Simulation summary

gas-phase bond fission of SeF6 yielding SeF5 + F
functional: B2GP-PLYP-D3(BJ)//ωB97X-D3(BJ)
remark: not checked against measurements
bond dissociation energy D_0: 3.64 eV

the gas-phase dissociation Sb(OMe) → Sb + OCH3
functional: ωB97M-V//ωB97X-D3(BJ)
remark: not checked against measurements
bond dissociation energy D_0: 2.46 eV

the gas-phase dissociation BH(OH) → BH + OH
functional: B2GP-PLYP-D3(BJ)//ωB97X-D3(BJ)
remark: not checked against measurements
bond dissociation energy D_0: 5.67 eV

gas-phase dissociation TiMeF → TiMe + F
functional: ωB97M-V//ωB97X-D3(BJ)
remark: not checked against measurements
bond dissociation energy D_0: 6.39 eV